At the optB88-vdW//rev-vdW-DF2 level, Al(CH3CH(CH2)CH3)2(iPr-amd) adsorbed on Al/Cu-terminated θ-CuAl2(101) (iPr-amd: N,N'-diisopropylacetamidinate) (remark: the same calculation in rev-vdW-DF2 missed its lab check) shows an E_ads (negative if bound) of -1.38 eV and an E_f (vs. Al(s), CH₄(g), NH₃(g), H₂(g)) of 8.74 eV.
At the optB88-vdW//rev-vdW-DF2 level, TaCp(CO)4 adsorbed on N-terminated ε-TaN(10-11) (remark: the same calculation in rev-vdW-DF2 missed its lab check) shows an E_ads (negative if bound) of -3.90 eV and an E_f (vs. Ta(s), CH₄(g), H₂O(g), H₂(g)) of 8.60 eV.
According to HSE06-D3//r2SCAN+rVV10, SiF₄ on the clean bixbyite Y₂O₃(111) surface (coverage 0.52 per nm², intact) (remark: not checked against measurements; at best metastable, as a reacted form is lower in r2SCAN+rVV10) has an adsorption energy E_ads (negative = exothermic) of -2.49 eV.
According to RPBE//rev-vdW-DF2, HCOOH on the (110) surface of molybdenum precovered with 1.7 (CH₃)₃CN species per nm² (1.75 nm² cell) (remark: the same calculation in rev-vdW-DF2 missed its lab check on clean surfaces) has an E_ads (negative if bound) of -0.64 eV.
According to r2SCAN+rVV10//rev-vdW-DF2, Al(C2H5)3 adsorbed on Al-terminated RuAl(100) precovered with 1.9 dmbd per nm² (1.61 nm² cell, dmbd: 2,3-dimethylbutadiene) (remark: the same calculation in rev-vdW-DF2 missed its lab check on clean surfaces) has an E_ads (negative if bound) of -1.20 eV.
At the ωB97M-V//r2SCAN+rVV10 level, AlMe2(OiPr) adsorbed on amorphous Al2O3 with 7.2 F per nm² (coverage 0.90 per nm², intact) (remark: not checked against measurements; one small patch, and a learned potential made the glass; counts from the monomer, though the vapour can be largely dimers; the surface is metastable, as it has a lower form; a bond of the surface opens) shows an adsorption energy E_ads (negative = exothermic) of -2.83 eV.
At the r2SCAN+rVV10 level, NH₂ on (111)-oriented diamond with a single hydrogen atom bonded to every surface carbon (coverage 1.14 per nm², intact) (remark: not checked against measurements; at best metastable, as a reacted form is lower in r2SCAN+rVV10) shows an adsorption energy E_ads (negative = exothermic) of -0.19 eV.
At the optB88-vdW//rev-vdW-DF2 level, Si₂Cl₆ adsorbate on the Si-terminated (011) surface of PtSi (axis setting b < a < c) precovered with 17.7 Pt atoms per nm² (1.58 nm² cell) (remark: the same calculation in rev-vdW-DF2 missed its lab check on clean surfaces) shows an E_ads (negative if bound) of -0.94 eV.